Calculated properties

BaAg4Ge (Cmcm) was studied in r2SCAN, where its colour CIELAB (L*) equals 80, its colour CIELAB (a*) equals 1, its colour CIELAB (b*) equals 4 and its colour CIELAB (C*) equals 4.

ScCuGa2 (Cmcm) was studied in r2SCAN, where its unscreened plasma energy of free electrons equals 5.21 eV, its least unscreened plasma energy over polarisations equals 2.96 eV, its lowest plasmon equals 14.22 eV, its sunlight absorbed by an opaque piece equals 40 %, its daylight through a 10 nm film equals 25 % and its width of hyperbolic range equals 0.00 eV.

Within r2SCAN+U shifted to the HSE06 gap, Ca4MnFe3Si10O30 (P1) is found to have a refractive index at 589 nm (at 44° from b) of 1.73, a refractive index at 589 nm (at 40° from a) of 1.80 and a refractive index at 589 nm (at 49° from c) of 1.81.

Ba2MnScSe5 (Cmc21) was studied in r2SCAN+rVV10, where its mean Bader charge (Ba) equals 1.44 e, its mean Bader charge (Mn) equals 1.09 e, its mean Bader charge (Sc) equals 1.80 e and its mean Bader charge (Se) equals -1.16 e.